Relaxed structures from a DFT study of C on Al's site in Ga3AlAs4 (P-43m)

They can include metastable forms and reference structures, such as a clean host or a free molecule. Learned potentials proposed many of the starting structures, and made any amorphous part.

A periodic cell (Al5As24CGa18, charge +1), relaxed in r2SCAN with forces of up to 0.14 eV/Å left:
48
Lattice="-5.6712 -5.6712 5.6712 -5.6712 5.6712 5.6712 -5.6712 0 -11.3425" pbc="T T T"
Ga -8.452 0.071 -8.544
As -7.133 1.476 -7.047
Ga -8.56 -2.892 -5.734
Al -5.707 0.001 -5.638
Ga -8.573 2.919 -5.615
As -10.125 -4.436 -4.46
As -7.141 -1.472 -4.265
As -12.794 -1.393 -4.217
As -9.915 1.409 -4.245
As -4.228 1.385 -4.203
Ga -11.397 -2.894 -2.891
Ga -11.287 2.923 -2.913
Ga -8.501 -0.029 -2.821
Ga -2.785 -0.042 -2.768
Ga -5.656 2.816 -2.82
As -9.925 -1.491 -1.46
As -12.732 1.476 -1.49
As -4.289 -1.405 -1.413
As -7.094 1.403 -1.4
As -9.937 4.283 -1.407
Al -11.33 -0.001 -0.064
Ga -8.508 -2.886 -0.003
Ga -8.508 2.843 -0.002
Al -5.686 -0.001 0.064
As -1.22 -1.188 1.214
As -12.73 -1.406 1.41
As -9.919 1.403 1.398
As -7.078 4.281 1.405
As -7.091 -1.494 1.46
As -4.282 1.476 1.488
Ga -14.231 -0.04 2.765
Ga -8.515 -0.031 2.818
Ga -11.358 2.815 2.816
Ga -5.618 -2.894 2.889
Ga -5.728 2.921 2.91
As -4.221 -1.394 4.217
As -12.787 1.386 4.2
As -7.101 1.409 4.242
As -9.874 -1.472 4.264
As -6.893 -4.434 4.459
Al -11.31 0.001 5.636
Ga -8.443 2.921 5.609
C -5.677 -5.651 5.672
Ga -8.456 -2.89 5.733
Al -5.673 0.015 5.67
As -9.881 1.476 7.044
Ga -8.563 0.069 8.541
As -10.123 -1.191 10.124

A periodic cell (Al5As24CGa18, charge -1), relaxed in r2SCAN:
48
Lattice="-5.6712 -5.6712 5.6712 -5.6712 5.6712 5.6712 -5.6712 0 -11.3425" pbc="T T T"
Ga -8.408 0.033 -8.575
As -9.853 -1.412 -7.106
As -7.12 1.523 -7.078
Al -5.706 0.045 -5.682
Ga -8.527 -2.849 -5.583
Ga -8.606 2.932 -5.633
As -10.015 -4.308 -4.339
As -9.929 1.402 -4.25
As -12.782 -1.415 -4.187
As -7.069 -1.395 -4.242
Ga -11.242 -2.842 -2.854
Ga -11.309 2.938 -2.928
Ga -5.661 -2.827 -2.83
Ga -8.489 0.004 -2.82
Ga -2.824 -0.008 -2.827
Ga -14.255 0.029 -2.743
As -12.755 1.506 -1.452
As -9.896 -1.399 -1.387
As -4.254 -1.42 -1.416
As -7.082 1.42 -1.399
As -9.926 4.313 -1.433
Ga -8.481 -2.838 0.023
Al -11.355 0.036 -0.03
Al -5.672 -0.035 0.029
Ga -8.537 2.845 -0.019
As -9.928 -4.247 1.413
As -12.778 -1.361 1.429
As -9.924 1.407 1.424
As -4.26 1.398 1.429
As -7.108 4.24 1.402
As -7.05 -1.489 1.491
Ga -11.345 -2.825 2.823
Ga -8.508 -0.044 2.84
Ga -14.214 0.127 2.804
Ga -5.697 2.835 2.836
Ga -5.604 -2.939 2.939
As -7.105 1.394 4.24
As -9.872 -1.492 4.282
As -12.727 1.42 4.268
As -6.957 -4.542 4.379
As -4.56 4.37 4.371
C -6.288 5.063 5.061
Ga -8.412 -2.938 5.725
Al -11.323 -0.046 5.672
Al -5.685 -0.019 5.66
Ga -8.494 2.838 5.66
As -6.965 4.377 6.796
As -9.919 1.394 7.074

A periodic cell (Al5As24CGa18, charge -3), relaxed in r2SCAN with forces of up to 0.15 eV/Å left:
48
Lattice="-5.6712 -5.6712 5.6712 -5.6712 5.6712 5.6712 -5.6712 0 -11.3425" pbc="T T T"
As -7.06 1.466 -7.112
Al -5.638 0.07 -5.652
Ga -8.532 2.824 -5.653
Ga -8.566 -2.774 -5.63
As -10.052 -4.254 -4.389
As -7.064 -1.373 -4.251
As -9.909 1.395 -4.217
Ga -11.303 -2.781 -2.905
Ga -5.666 -2.803 -2.822
Ga -8.483 0.004 -2.807
Ga -11.324 2.843 -2.836
Ga -2.637 0.071 -2.644
As -7.106 -4.213 -1.411
As -9.943 -1.374 -1.4
As -4.218 -1.428 -1.416
As -7.069 1.449 -1.424
As -12.823 1.468 -1.424
As -9.918 4.322 -1.444
Ga -8.51 -2.782 0.025
Al -11.396 0.05 -0.024
Al -5.62 0.018 -0.01
Ga -8.514 2.882 -0.027
As -4.107 1.478 1.228
As -12.803 -1.364 1.411
As -7.078 -1.358 1.401
As -9.961 1.464 1.375
As -7.098 4.242 1.431
As -9.86 -4.237 1.488
Ga -2.718 0.028 2.657
Ga -5.635 2.713 2.721
Ga -11.339 -2.776 2.816
Ga -8.556 0.013 2.782
Ga -14.242 0.16 2.762
Ga -6.054 -2.809 3.219
As -9.953 -1.358 4.245
As -4.224 -1.349 4.192
As -7.125 1.397 4.213
As -4.495 4.12 4.369
As -6.631 -4.829 4.727
C -6.124 4.694 5.229
Ga -8.138 -2.809 5.286
Al -11.366 0.017 5.703
Al -5.687 0.016 5.667
Ga -8.603 2.711 5.715
As -6.965 4.123 6.865
As -7.171 -1.353 7.117
As -10.133 1.487 7.216
Ga -8.709 0.027 8.596

A periodic cell (Al5As24CGa18, charge -2, atomic moments summing to 0.5 μB), relaxed in r2SCAN with forces of up to 0.29 eV/Å left:
48
Lattice="-5.6712 -5.6712 5.6712 -5.6712 5.6712 5.6712 -5.6712 0 -11.3425" pbc="T T T"
Ga -8.378 -0.04 -8.59
As -9.867 -1.415 -7.095
As -7.167 1.511 -7.068
Al -11.348 -0.023 -5.664
Al -5.725 0.042 -5.691
Ga -8.56 -2.877 -5.573
Ga -8.664 2.933 -5.621
As -10.057 -4.336 -4.324
As -12.78 -1.422 -4.191
As -7.086 -1.408 -4.243
As -9.979 1.412 -4.206
Ga -2.832 -0.006 -2.856
Ga -11.443 2.927 -2.878
Ga -11.274 -2.861 -2.829
Ga -5.661 -2.829 -2.833
Ga -8.507 0.012 -2.827
Ga -5.676 2.84 -2.826
As -9.901 -1.408 -1.386
As -4.239 -1.422 -1.423
As -12.784 1.421 -1.376
As -7.09 1.414 -1.394
As -9.954 4.285 -1.425
Ga -8.484 -2.844 0.015
Al -11.369 -0.011 0.012
Al -5.664 -0.03 0.013
Ga -8.538 2.853 -0.023
As -9.945 -4.243 1.399
As -9.923 1.399 1.424
As -4.236 1.368 1.424
As -7.095 4.24 1.394
As -7.057 -1.465 1.462
As -12.792 -1.398 1.457
Ga -14.24 0.097 2.813
Ga -5.677 2.814 2.805
Ga -5.599 -2.901 2.888
Ga -8.499 -0.035 2.853
As -7.084 1.401 4.248
As -6.952 -4.493 4.272
As -9.862 -1.493 4.294
As -12.732 1.41 4.26
As -4.562 4.392 4.297
C -6.339 5.087 4.859
Ga -8.388 -2.961 5.714
Al -11.3 -0.029 5.676
Ga -8.412 2.915 5.682
As -6.847 4.481 6.753
As -9.874 1.433 7.049
Ga -8.576 0.02 8.575

A periodic cell (Al5As24CGa18, atomic moments summing to 0.5 μB), relaxed in r2SCAN with forces of up to 0.19 eV/Å left:
48
Lattice="-5.6712 -5.6712 5.6712 -5.6712 5.6712 5.6712 -5.6712 0 -11.3425" pbc="T T T"
Ga -8.446 0.028 -8.555
As -7.116 1.455 -7.07
Ga -8.562 -2.901 -5.7
Al -5.699 0.003 -5.652
Ga -8.57 2.901 -5.659
As -10.092 -4.414 -4.42
As -7.131 -1.456 -4.264
As -9.921 1.418 -4.251
As -4.241 1.404 -4.224
Ga -11.36 -2.895 -2.895
Ga -11.32 2.909 -2.906
Ga -5.68 -2.834 -2.841
Ga -8.506 -0.014 -2.831
Ga -2.782 -0.001 -2.776
As -9.932 -1.457 -1.452
As -12.748 1.454 -1.474
As -4.26 -1.404 -1.41
As -7.091 1.413 -1.407
As -9.936 4.278 -1.418
Ga -8.51 -2.852 -0.002
Al -11.34 0.006 -0.043
Al -5.676 -0.001 0.044
C -0.009 0.003 0.004
Ga -8.507 2.851 -0.001
As -1.242 -1.236 1.237
As -12.757 -1.403 1.406
As -9.924 1.416 1.406
As -7.076 4.276 1.417
As -7.084 -1.466 1.456
As -4.266 1.451 1.466
Ga -11.337 -2.832 2.837
Ga -14.234 0.002 2.773
Ga -8.509 -0.014 2.826
Ga -5.651 -2.898 2.898
Ga -5.687 2.906 2.899
As -4.227 -1.409 4.228
As -12.776 1.407 4.222
As -7.093 1.419 4.247
As -9.886 -1.45 4.26
As -6.926 -4.418 4.426
As -4.433 4.428 4.429
Al -11.318 0.005 5.65
Ga -8.445 2.903 5.65
Ga -8.457 -2.897 5.694
Al -5.674 0.005 5.67
As -7.117 -1.412 7.114
As -9.897 1.455 7.067
Ga -8.571 0.022 8.552

A periodic cell (Al5As24CGa18, charge -1), relaxed in r2SCAN with forces of up to 0.23 eV/Å left:
48
Lattice="-5.6712 -5.6712 5.6712 -5.6712 5.6712 5.6712 -5.6712 0 -11.3425" pbc="T T T"
As -7.109 1.391 -7.099
As -10.059 4.368 -6.802
Ga -8.63 -2.952 -5.751
Al -5.711 -0.056 -5.699
Ga -8.524 2.831 -5.674
C -10.853 5.155 -5.191
As -10.067 -4.575 -4.4
As -12.438 4.357 -4.396
As -7.164 -1.503 -4.308
As -9.92 1.386 -4.266
As -4.306 1.415 -4.3
Ga -11.429 -2.951 -2.977
Ga -5.674 -2.826 -2.854
Ga -8.516 -0.046 -2.864
Ga -5.691 2.836 -2.864
Ga -2.818 0.132 -2.831
Ga -11.318 2.815 -2.845
As -9.978 -1.495 -1.526
As -4.244 -1.361 -1.452
As -7.096 -4.241 -1.439
As -12.761 1.393 -1.444
As -7.098 1.404 -1.447
As -9.911 4.229 -1.417
Ga -8.55 -2.837 -0.05
Al -11.351 -0.045 -0.052
Al -5.665 0.041 0.004
Ga -8.475 2.844 0.004
As -12.766 -1.426 1.397
As -7.131 -1.39 1.352
As -9.939 1.416 1.371
As -4.263 1.511 1.423
As -7.087 4.315 1.422
Ga -2.763 0.026 2.711
Ga -5.793 -2.838 2.817
Ga -14.19 -0.021 2.815
Ga -8.535 0.005 2.796
Ga -5.707 2.93 2.91
As -9.968 -1.386 4.214
As -4.244 -1.421 4.157
As -7.098 1.403 4.228
As -7.018 -4.298 4.307
Ga -8.508 -2.839 5.539
Ga -8.416 2.934 5.616
Al -5.674 -0.024 5.654
Al -11.323 0.052 5.66
As -7.183 -1.414 7.078
As -9.903 1.518 7.064
Ga -8.618 0.03 8.561

A periodic cell (Al11As48CGa36, charge +1), relaxed in r2SCAN:
96
Lattice="5.6712 11.3425 5.6712 5.6712 5.6712 -11.3425 -5.6712 11.3425 -5.6712" pbc="T T T"
Ga 0.053 14.244 -14.236
As 1.422 15.607 -12.744
C 5.67 5.682 -11.341
Ga 2.891 8.466 -11.292
Al -0.002 11.359 -11.336
Ga 2.848 14.191 -11.326
Al 0.006 17.032 -11.338
Ga 2.834 19.85 -11.349
As 4.252 9.955 -9.919
As 1.412 12.779 -9.919
As -1.407 15.618 -9.924
As 4.26 15.624 -9.92
As 1.416 18.443 -9.92
As 4.264 21.266 -9.932
Ga 2.894 5.734 -8.565
Ga 5.626 8.459 -8.567
Ga -0.022 8.541 -8.482
Ga 2.83 11.369 -8.493
Ga 0.013 14.216 -8.497
Ga 5.665 14.19 -8.512
Ga 2.833 17.032 -8.494
Ga 5.678 19.855 -8.493
Ga 2.852 22.702 -8.521
Ga -2.893 11.404 -8.449
As 4.253 7.107 -7.074
As 1.42 9.946 -7.079
As 7.083 9.882 -7.139
As -1.403 12.778 -7.089
As 4.258 12.78 -7.079
As 1.412 15.638 -7.056
As 7.077 15.613 -7.085
As 4.247 18.45 -7.07
As 7.123 21.238 -7.063
As 1.422 21.299 -7.089
As 4.278 24.151 -7.139
Ga 2.86 2.869 -5.692
Al 0.007 5.687 -5.674
Ga 2.846 8.545 -5.657
Al 0.005 11.36 -5.666
Al 5.71 11.359 -5.704
Ga -2.897 14.13 -5.717
Ga 2.836 14.202 -5.662
Ga 8.571 14.243 -5.721
Al 5.667 17.034 -5.665
Ga 2.817 19.867 -5.656
Ga -2.891 8.572 -5.617
Al -0.033 17.032 -5.632
As 10.124 15.803 -4.453
As -4.449 12.574 -4.447
As 1.423 7.107 -4.258
As 4.286 9.967 -4.258
As 1.421 12.772 -4.255
As 7.145 12.81 -4.279
As -1.468 15.552 -4.261
As -1.4 9.937 -4.248
As 4.253 15.627 -4.248
As 1.391 18.482 -4.196
As 7.067 18.459 -4.239
As 4.201 21.3 -4.214
Ga -2.884 11.311 -2.884
Ga 5.687 14.196 -2.854
Ga 0.05 2.795 -2.781
Ga -2.812 5.664 -2.812
Ga 2.85 5.697 -2.841
Ga 0.017 8.52 -2.822
Ga 5.681 8.531 -2.834
Ga 2.848 11.362 -2.838
Ga -0.007 14.178 -2.837
Ga 2.821 17.031 -2.819
Ga -0.05 19.915 -2.771
As 7.13 15.629 -1.47
As 1.424 4.284 -1.419
As -1.408 7.109 -1.408
As 4.263 7.109 -1.413
As 1.423 9.954 -1.411
As -1.451 12.759 -1.45
As 4.272 12.779 -1.424
As 1.412 15.594 -1.408
As -1.425 18.413 -1.423
As 4.203 18.48 -1.393
As 1.22 21.472 -1.219
Al 0.002 5.688 0.002
Ga 2.831 8.518 -0.005
Al 0.004 11.365 0.004
Al 5.677 11.364 -0.003
Ga 2.849 14.182 0.008
Al 0.003 17.015 0.002
As 1.413 7.104 1.413
As 4.257 9.941 1.407
As 7.103 12.787 1.398
As 1.429 18.415 1.428
As 1.456 12.77 1.458
As 4.278 15.567 1.452
Ga 2.817 5.661 2.817
Ga 2.886 11.314 2.886
As 4.446 12.581 4.447

A periodic cell (Al11As48CGa36, charge -1), relaxed in r2SCAN:
96
Lattice="5.6712 11.3425 5.6712 5.6712 5.6712 -11.3425 -5.6712 11.3425 -5.6712" pbc="T T T"
Ga 0.046 14.281 -14.273
As 1.445 15.649 -12.786
Ga -2.814 14.19 -11.359
Ga 2.821 14.194 -11.362
Al 0.009 17.021 -11.353
Ga 2.947 8.41 -11.292
Al 0.001 11.341 -11.342
Ga 2.863 19.866 -11.328
As 4.305 9.903 -9.891
As 1.419 12.758 -9.928
As -1.406 15.606 -9.928
As 4.249 15.603 -9.934
As 1.429 18.437 -9.926
As 4.278 21.281 -9.904
Ga 2.942 5.711 -8.598
Ga -0.015 8.519 -8.485
Ga 5.809 8.472 -8.532
Ga 2.846 11.326 -8.516
Ga -0.011 14.167 -8.502
Ga 5.655 14.168 -8.518
Ga 2.842 17.021 -8.497
Ga 0.008 19.852 -8.508
Ga 5.697 19.858 -8.487
Ga 2.852 22.704 -8.498
Ga -2.924 11.38 -8.402
As 4.299 7.117 -7.107
As 1.417 9.936 -7.078
As 7.105 9.945 -7.057
As 4.251 12.753 -7.084
As 1.416 15.596 -7.087
As 7.068 15.58 -7.104
As 4.263 18.443 -7.075
As 1.426 21.279 -7.084
As 4.3 24.158 -7.141
As -1.434 12.789 -7.046
As 7.151 21.213 -7.039
Ga 2.842 8.494 -5.684
Al -0.01 11.351 -5.665
Al 5.678 11.351 -5.658
Ga 2.838 14.181 -5.664
Ga 8.509 14.185 -5.693
Al 0.015 17.023 -5.665
Al 5.681 17.009 -5.676
Ga 2.843 19.865 -5.653
Ga -2.93 8.61 -5.627
Ga -2.858 14.145 -5.535
As 10.043 15.712 -4.554
As -4.361 12.659 -4.363
As 1.414 7.085 -4.253
As 4.255 9.924 -4.257
As -1.442 9.978 -4.23
As 1.417 12.766 -4.245
As 7.095 12.767 -4.246
As -1.383 15.617 -4.238
As 4.261 15.608 -4.247
As 1.427 18.439 -4.249
As 7.074 18.439 -4.243
As 4.209 21.304 -4.196
Ga -0.019 8.524 -2.854
Ga -2.868 11.482 -2.871
Ga -2.811 5.649 -2.811
Ga 2.828 5.653 -2.828
Ga 2.846 11.35 -2.832
Ga 0.016 14.195 -2.81
Ga 5.691 14.192 -2.83
Ga -2.824 17.006 -2.826
Ga 2.846 17.032 -2.821
Ga -0.023 19.856 -2.837
Ga 0.051 2.739 -2.726
As 7.148 15.635 -1.466
As 1.452 4.232 -1.367
As -1.406 7.097 -1.409
As 4.259 7.081 -1.423
As 1.41 9.931 -1.425
As -1.39 12.776 -1.391
As 4.269 12.771 -1.41
As 1.44 15.61 -1.394
As -1.421 18.426 -1.422
As 4.201 18.486 -1.373
As 1.119 21.382 -1.302
Al 0.002 5.656 0.001
Ga 2.825 8.496 -0.02
Al 5.669 11.337 0.008
Al 0.012 11.35 0.01
Ga 2.857 14.186 0.025
Al 0.003 17.026 0.002
Al 5.672 17.011 0
As 1.417 7.077 1.416
As 4.238 9.909 1.394
As 1.427 12.769 1.426
As 7.101 12.767 1.402
As 1.435 18.411 1.434
As 4.303 15.543 1.48
Ga 2.837 11.316 2.836
As 4.366 12.458 4.365
C 5.034 10.7 5.032

A periodic cell (Al11As48CGa36, atomic moments summing to 0.5 μB), relaxed in r2SCAN:
96
Lattice="5.6712 11.3425 5.6712 5.6712 5.6712 -11.3425 -5.6712 11.3425 -5.6712" pbc="T T T"
As 1.254 18.264 -15.758
Ga 0.022 14.237 -14.236
As 1.419 15.602 -12.756
Ga -2.824 14.184 -11.352
Ga 2.895 8.457 -11.326
Ga 2.842 14.184 -11.337
Al 0.005 17.02 -11.342
Ga 2.84 19.846 -11.349
As 4.258 9.933 -9.923
As 1.414 12.763 -9.925
As -1.413 15.607 -9.926
As 4.262 15.61 -9.925
As 1.42 18.432 -9.924
As 4.262 21.266 -9.93
Ga 2.895 5.689 -8.564
Ga 5.663 8.452 -8.566
Ga -0.007 8.514 -8.498
Ga 2.839 11.351 -8.502
Ga 0.002 14.189 -8.502
Ga 5.674 14.183 -8.507
Ga 2.837 17.019 -8.498
Ga 5.681 19.85 -8.501
Ga 2.846 22.695 -8.516
Ga -2.891 11.357 -8.45
As 4.259 7.092 -7.088
As 1.419 9.935 -7.084
As 7.087 9.89 -7.123
As -1.417 12.763 -7.086
As 4.262 12.765 -7.082
As 1.411 15.614 -7.071
As 7.09 15.605 -7.088
As 4.253 18.438 -7.078
As 7.115 21.241 -7.07
As 1.42 21.283 -7.089
As 4.274 24.132 -7.126
As 10.088 18.271 -6.924
Al 0.002 5.673 -5.678
Ga 2.843 8.518 -5.669
Ga -2.888 8.564 -5.654
Al 0.001 11.349 -5.668
Al 5.706 11.349 -5.691
Ga -2.895 14.121 -5.682
Ga 2.837 14.187 -5.668
Ga 8.572 14.241 -5.691
Al 5.674 17.02 -5.67
C 11.339 17.013 -5.669
Ga 2.826 19.854 -5.661
Al 5.666 22.687 -5.671
Al -0.017 17.019 -5.641
As 10.097 15.765 -4.421
As 1.419 7.092 -4.257
As -1.413 9.932 -4.253
As 4.275 9.945 -4.264
As 1.42 12.762 -4.255
As 7.133 12.795 -4.275
As -1.449 15.56 -4.26
As 4.256 15.61 -4.252
As 7.085 18.439 -4.252
As 1.401 18.463 -4.213
As 4.221 21.282 -4.224
Ga -2.887 11.334 -2.887
Ga 0.016 2.783 -2.778
Ga -2.826 5.663 -2.827
Ga 2.843 5.68 -2.833
Ga 0.007 8.513 -2.831
Ga 5.679 8.516 -2.837
Ga 2.847 11.349 -2.838
Ga -0.003 14.175 -2.834
Ga 5.686 14.183 -2.846
Ga 2.831 17.022 -2.827
Ga -0.012 19.909 -2.774
As 7.123 15.612 -1.452
As 1.42 4.259 -1.416
As -1.411 7.095 -1.413
As 4.264 7.096 -1.412
As 1.422 9.939 -1.412
As -1.441 12.753 -1.443
As 4.267 12.767 -1.42
As 1.416 15.593 -1.411
As -1.418 18.426 -1.421
As 4.221 18.461 -1.401
As 1.255 21.431 -1.25
Al 0.003 5.673 0
Ga 2.839 8.512 0.002
Al 5.674 11.349 0.002
Al 0.005 11.358 0.001
Ga 2.844 14.177 0.008
Al 0.002 17.015 -0.001
As 1.415 7.094 1.413
As 4.259 9.932 1.418
As 1.446 12.759 1.445
As 7.093 12.767 1.414
As 4.273 15.57 1.441
As 1.423 18.424 1.419
Ga 2.83 5.663 2.826
Ga 2.89 11.337 2.887

A periodic cell (Al5As24CGa18, charge -1), relaxed in r2SCAN:
48
Lattice="-5.6712 -5.6712 5.6712 -5.6712 5.6712 5.6712 -5.6712 0 -11.3425" pbc="T T T"
As -7.161 1.478 -7.089
Ga -8.611 -2.837 -5.662
Al -5.74 0.058 -5.667
Ga -8.615 2.929 -5.692
As -10.093 -4.302 -4.353
As -7.16 -1.385 -4.261
As -9.977 1.465 -4.259
Ga -11.388 -2.835 -2.88
Ga -11.396 2.943 -2.893
Ga -5.736 -2.781 -2.828
Ga -8.559 0.045 -2.837
Ga -2.845 0.065 -2.786
As -7.157 -4.206 -1.422
As -9.988 -1.374 -1.435
As -4.307 -1.362 -1.415
As -12.815 1.493 -1.449
As -7.134 1.463 -1.417
As -9.981 4.319 -1.418
Ga -8.559 -2.77 0.002
Al -5.722 0.042 0.025
C -0.067 0.038 0
Al -11.408 0.059 -0.023
Ga -8.563 2.888 -0.003
As -1.335 -1.253 1.27
As -9.964 -4.207 1.42
As -12.827 -1.362 1.406
As -9.986 1.467 1.415
As -4.311 1.481 1.43
As -7.141 4.314 1.413
As -7.125 -1.397 1.457
Ga -11.391 -2.78 2.821
Ga -8.559 0.044 2.834
Ga -2.828 0.048 2.765
Ga -14.285 0.079 2.783
Ga -5.709 -2.858 2.897
Ga -5.719 2.932 2.874
As -4.275 -1.367 4.23
As -9.957 -1.387 4.254
As -7.141 1.464 4.252
As -7.03 -4.34 4.373
As -4.46 4.406 4.38
Ga -8.509 -2.845 5.658
Al -5.724 0.035 5.667
Al -11.381 0.055 5.663
Ga -8.511 2.933 5.674
As -7.162 -1.375 7.106
As -9.955 1.472 7.082
Ga -8.619 0.034 8.564

A periodic cell (Al5As24CGa18, charge +1), relaxed in HSE06:
48
Lattice="-5.6712 -5.6712 5.6712 -5.6712 5.6712 5.6712 -5.6712 0 -11.3425" pbc="T T T"
Ga -8.443 0.081 -8.555
As -7.131 1.478 -7.042
Ga -8.573 -2.892 -5.737
Al -5.71 0.004 -5.628
Ga -8.575 2.918 -5.614
As -10.126 -4.444 -4.456
As -7.147 -1.482 -4.27
As -9.921 1.403 -4.251
As -12.805 -1.385 -4.207
As -4.222 1.391 -4.204
Ga -11.401 -2.894 -2.896
Ga -11.284 2.925 -2.914
Ga -8.5 -0.027 -2.828
Ga -2.785 -0.044 -2.771
Ga -5.66 2.817 -2.822
As -9.927 -1.491 -1.472
As -12.733 1.486 -1.489
As -4.288 -1.403 -1.405
As -7.088 1.396 -1.398
As -9.941 4.282 -1.395
As -15.797 -1.194 -1.214
Al -11.331 -0.001 -0.075
Ga -8.507 -2.873 -0.002
Ga -8.507 2.834 -0.001
Al -5.686 -0.003 0.072
As -1.217 -1.191 1.21
As -12.726 -1.403 1.403
As -9.928 1.396 1.396
As -7.075 4.283 1.395
As -7.087 -1.492 1.472
As -4.283 1.484 1.484
Ga -14.232 -0.047 2.768
Ga -8.516 -0.027 2.825
Ga -11.355 2.818 2.819
Ga -5.616 -2.897 2.895
Ga -5.73 2.924 2.91
As -4.212 -1.383 4.203
As -12.794 1.391 4.199
As -7.092 1.403 4.248
As -9.872 -1.478 4.268
As -6.891 -4.445 4.458
Al -11.308 0.006 5.628
Ga -8.439 2.918 5.609
C -5.675 -5.652 5.674
Ga -8.446 -2.891 5.732
Al -5.672 0 5.67
As -9.882 1.478 7.042
Ga -8.571 0.077 8.552

A periodic cell (Al5As24CGa18, net moment 1 μB), relaxed in HSE06:
48
Lattice="-5.6712 -5.6712 5.6712 -5.6712 5.6712 5.6712 -5.6712 0 -11.3425" pbc="T T T"
Ga -8.442 0.042 -8.569
As -7.122 1.457 -7.063
Ga -8.574 -2.898 -5.699
Ga -8.57 2.909 -5.652
Al -5.7 0.01 -5.643
As -10.099 -4.416 -4.419
As -7.13 -1.462 -4.268
As -9.922 1.411 -4.259
As -4.227 1.402 -4.22
Ga -11.371 -2.898 -2.897
Ga -11.308 2.915 -2.907
Ga -5.682 -2.841 -2.841
Ga -8.505 -0.016 -2.834
Ga -2.779 -0.009 -2.771
As -9.933 -1.464 -1.46
As -12.743 1.473 -1.47
As -4.273 -1.402 -1.409
As -7.085 1.405 -1.406
As -9.935 4.282 -1.404
Al -11.34 0.005 -0.055
Ga -8.507 -2.848 -0.001
C -0.011 -0.002 0.004
Ga -8.508 2.84 -0.001
Al -5.678 -0.001 0.054
As -12.745 -1.401 1.406
As -9.929 1.405 1.405
As -7.079 4.282 1.401
As -7.081 -1.471 1.466
As -4.274 1.466 1.464
Ga -11.334 -2.839 2.837
Ga -14.239 -0.006 2.767
Ga -8.511 -0.017 2.833
Ga -5.641 -2.904 2.9
Ga -5.7 2.913 2.899
As -4.215 -1.398 4.213
As -12.789 1.402 4.217
As -9.887 -1.458 4.268
As -7.088 1.41 4.252
As -6.924 -4.422 4.426
As -4.434 4.426 4.428
Al -11.316 0.014 5.643
Ga -8.444 2.908 5.639
Ga -8.446 -2.897 5.697
Al -5.672 -0.009 5.67
As -6.912 4.43 6.908
As -7.126 -1.4 7.125
As -9.887 1.458 7.061
Ga -8.572 0.035 8.565

A periodic cell (Al5As24CGa18, charge -1), relaxed in HSE06:
48
Lattice="-5.6712 -5.6712 5.6712 -5.6712 5.6712 5.6712 -5.6712 0 -11.3425" pbc="T T T"
Ga -8.407 0.035 -8.582
As -9.839 -1.417 -7.105
As -7.121 1.527 -7.084
Al -5.704 0.053 -5.686
Ga -8.535 -2.857 -5.567
Ga -8.609 2.932 -5.634
As -10.04 -4.328 -4.362
As -9.933 1.396 -4.255
As -12.775 -1.42 -4.178
As -7.064 -1.394 -4.249
Ga -11.231 -2.852 -2.859
Ga -11.312 2.938 -2.933
Ga -5.665 -2.83 -2.829
Ga -8.49 0.001 -2.822
Ga -2.82 -0.006 -2.824
Ga -14.256 0.026 -2.74
As -12.766 1.516 -1.453
As -9.904 -1.393 -1.385
As -4.252 -1.423 -1.417
As -7.081 1.417 -1.398
As -9.926 4.321 -1.442
Ga -8.481 -2.835 0.02
Al -11.365 0.043 -0.032
Al -5.673 -0.041 0.03
Ga -8.541 2.848 -0.023
As -9.924 -4.246 1.414
As -12.784 -1.356 1.43
As -9.929 1.407 1.418
As -4.267 1.399 1.429
As -7.106 4.241 1.398
As -7.051 -1.491 1.5
Ga -11.346 -2.823 2.824
Ga -8.508 -0.037 2.841
Ga -14.223 0.142 2.793
Ga -5.695 2.841 2.841
Ga -5.602 -2.941 2.949
As -7.099 1.393 4.245
As -9.863 -1.497 4.284
As -12.727 1.413 4.272
As -6.953 -4.546 4.386
As -4.559 4.376 4.376
C -6.278 5.07 5.07
Ga -8.405 -2.943 5.732
Al -11.315 -0.047 5.672
Al -5.682 -0.032 5.657
Ga -8.489 2.84 5.663
As -6.962 4.383 6.794
As -9.917 1.395 7.077

A periodic cell (Al5As24CGa18, charge -3), relaxed in HSE06 with forces of up to 0.15 eV/Å left:
48
Lattice="-5.6712 -5.6712 5.6712 -5.6712 5.6712 5.6712 -5.6712 0 -11.3425" pbc="T T T"
As -7.065 1.469 -7.137
Al -5.637 0.087 -5.662
Ga -8.526 2.824 -5.657
Ga -8.582 -2.777 -5.61
As -10.062 -4.276 -4.391
As -7.062 -1.36 -4.267
As -9.917 1.384 -4.238
Ga -11.288 -2.783 -2.914
Ga -5.674 -2.794 -2.825
Ga -8.486 0.006 -2.811
Ga -11.318 2.836 -2.838
Ga -2.634 0.068 -2.645
As -7.102 -4.217 -1.408
As -9.944 -1.372 -1.395
As -4.22 -1.422 -1.417
As -12.836 1.482 -1.42
As -7.067 1.455 -1.426
As -9.917 4.322 -1.44
Ga -8.507 -2.783 0.026
Al -5.612 0.03 -0.008
Al -11.398 0.06 -0.025
Ga -8.515 2.879 -0.017
As -4.109 1.51 1.219
As -12.807 -1.354 1.415
As -7.06 -1.363 1.394
As -9.96 1.456 1.393
As -7.092 4.248 1.43
As -9.853 -4.245 1.488
Ga -2.728 0.039 2.632
Ga -5.641 2.712 2.73
Ga -11.333 -2.774 2.81
Ga -8.547 -0.008 2.788
Ga -14.251 0.168 2.766
Ga -6.055 -2.811 3.226
As -4.202 -1.362 4.172
As -7.122 1.384 4.225
As -9.962 -1.36 4.261
As -4.497 4.118 4.375
As -6.633 -4.843 4.721
C -6.123 4.689 5.235
Ga -8.13 -2.808 5.278
Al -11.357 0.034 5.715
Al -5.688 -0.024 5.66
Ga -8.604 2.712 5.714
As -6.964 4.118 6.866
As -7.185 -1.364 7.132
As -10.127 1.504 7.231
Ga -8.718 0.029 8.604
